First-principles data

Within hybrid DFT (HSE06), NaCsAs2O6 (#1) is found to have a computed energy band gap of 5.27 eV.
Within DFT-PBE, NaVN2 (I-42d) is found to have a density of 3.06 g/cm3 and an E_coh per atom of 4.98 eV atom⁻¹.
Sn2Ir (#225) was studied in DFT (r2SCAN), where its density equals 11.06 g/cm3, its decomposition energy ΔE_d (compound minus competing phases) equals -45 meV atom⁻¹, its E_coh per atom equals 4.85 eV atom⁻¹ and its electronic density of states at the Fermi level N(E_F) equals 0.40 per eV per atom.
lithium zinc thiophosphate (#112) was studied in r²SCAN+rVV10, where its magnetization M equals 0.00 Bohr magnetons per atom.
Within r²SCAN+rVV10, Gd2BrCl3 (P-3m1) is found to have an E_f of -2.31 eV atom⁻¹.
Within r²SCAN+rVV10, SnCaBa (#62) is found to have a bulk modulus of 31 GPa.
NiLaSb (#194) was studied in DFT-PBE, where its cell volume per atom equals 24.0 Å³ per atom.
K2CuBi (Cmcm) was studied in DFT (r2SCAN), where its E_f equals -0.31 eV atom⁻¹.
AuAgCs2Cl6 (#108) was studied in r²SCAN+rVV10, where its magnetization M equals 0.00 Bohr magnetons per atom.
Within r²SCAN+U, Cr4Ge2O9 (#155) is found to have an E_f of -2.13 eV atom⁻¹.
Li7N2F (#160) was studied in DFT (r2SCAN), where its E_f equals -0.92 eV atom⁻¹.
GaMgYb (#189) was studied in DFT (r2SCAN), where its magnetization M equals 0.00 Bohr magnetons per atom.
Within DFT (r2SCAN), Co2CaSiAs (#123) is found to have a shear modulus of elasticity of 58 GPa and an E-modulus of 145 GPa.
Within DFT (r2SCAN), hafnium titanate (#13) is found to have a cell volume per atom of 11.1 Å³ per atom.
Within r²SCAN+U+rVV10, Ni(OH)3 (R3) is found to have a largest atomic magnetic moment of 1.60 μB, a saturation magnetisation μ_0M_s of 0.24 T and a lowest energy among non-FM spin configurations, referenced to FM of 9 meV per magnetic atom.
Within DFT (r2SCAN), AgSrGe (#194) is found to have a largest atomic magnetic moment of 0.13 μB, a saturation magnetisation μ_0M_s of 0.07 T, a Fermi-level spin polarization magnitude of 54 % and a lowest energy among non-FM spin configurations, referenced to FM of 13.2 meV per magnetic atom.
Within DFT (r2SCAN), RuK2Rb2O4 (#12) (remark: the magnetic order is undecided) is found to have a magnetization M of 0.00 Bohr magnetons per atom.
Within r²SCAN with independent particles and HSE06's gap, at 589 nm, Na2CsBP2 (#139) (gap: HSE06, wavelength: 589, thickness: 500) is found to have a sub-direct-gap refractive index n(589 nm) of 2.45 and a Δn at 589 nm (for hν < direct E_g) of 0.991.
AlFeBr6 (#146) was studied in DFT (r2SCAN), where its density equals 4.05 g/cm3, its decomposition energy ΔE_d (compound minus competing phases) equals -1 meV atom⁻¹ and its E_coh per atom equals 3.00 eV atom⁻¹.
Within DFT (r2SCAN), VMnLa2O6 (#14) is found to have a cell volume per atom of 12.3 Å³ per atom.
Within hybrid DFT (HSE06), tetragonal AgCsCl2 is found to have a computed energy band gap of 3.69 eV. When AgCsCl2 (Cmcm) is measured, the optical gap is 4.38 eV (powder, indirect, microcrystals grown with NaCl additive (Na/Ag = 0.5), Tauc plot).
TlMo4O6 (P4/mbm) was studied in DFT (r2SCAN), where its magnetization M equals 0.00 Bohr magnetons per atom.
Within DFT (r2SCAN), CaAgFeF6 (R-3) is found to have a density of 3.79 g/cm3, a decomposition energy ΔE_d (compound minus competing phases) of 81 meV atom⁻¹ and an E_coh per atom of 4.42 eV atom⁻¹.
Within r²SCAN+rVV10, TiVF6 (P4/mcc) is found to have a cell volume per atom of 14.1 Å³ per atom.